TaNbAs2 in Cm / PET-OMat-S (machine-learned potential) / shear modulus (Hill average) 89.90 GPa / Young's modulus (Hill average) 228.9 GPa / highest zone-centre vibration of the computed cell 274.5 cm⁻¹ / Poisson's ratio (Hill average) 0.273 / longitudinal speed of sound in a polycrystal 5.393 km/s / transverse speed of sound in a polycrystal 3.012 km/s
Hg8ZnS3Te6 in P31m / Stillinger-Weber (force field) / shear modulus (Hill average) 17.10 GPa / Young's modulus (Hill average) 46.13 GPa / highest zone-centre vibration of the computed cell 323.3 cm⁻¹ / energy of mixing from Hg3STe2 and Zn3STe2 in the P3m1 structure 3.391 meV/atom / Poisson's ratio (Hill average) 0.349 / longitudinal speed of sound in a polycrystal 3.073 km/s
LaNiBP in P4/nmm / MACE-MPA-0 (machine-learned potential) / shear modulus (Hill average) 38.02 GPa / Young's modulus (Hill average) 101.2 GPa / elastic constant C11 171.1 GPa / elastic constant C12 76.64 GPa / elastic constant C13 63.71 GPa / elastic constant C33 151.0 GPa
ScBaGeSi in Amm2 / MACE-MPA-0 (machine-learned potential) / shear modulus (Hill average) 20.49 GPa / Young's modulus (Hill average) 52.13 GPa / Poisson's ratio (Hill average) 0.272 / longitudinal speed of sound in a polycrystal 3.893 km/s / transverse speed of sound in a polycrystal 2.178 km/s / elastic Debye temperature 240.0 K
AuCu3-type In3Y / PET-MAD-S 1.6 (machine-learned potential) / shear modulus (Hill average) 26.77 GPa / Young's modulus (Hill average) 68.82 GPa / elastic constant C11 81.30 GPa / elastic constant C12 39.47 GPa / elastic constant C44 31.58 GPa / Poisson's ratio (Hill average) 0.285
SnSi2Ge3 in I-4m2 / DFT (PBE) / shear modulus (Hill average) 44.71 GPa / Young's modulus (Hill average) 108.6 GPa / elastic constant C11 130.0 GPa / elastic constant C12 18.48 GPa / elastic constant C13 41.04 GPa / elastic constant C33 109.3 GPa
WMoSe2Te2 in P-6m2 / r²SCAN+rVV10 / shear modulus (Hill average) 33.38 GPa / Young's modulus (Hill average) 80.35 GPa / elastic constant C11 164.2 GPa / elastic constant C12 37.09 GPa
ordered Cd0.5Zn0.5Cl2 in C2/m / MACE-MPA-0+D3(BJ) (machine-learned potential) / shear modulus (Hill average) 11.55 GPa / Young's modulus (Hill average) 29.76 GPa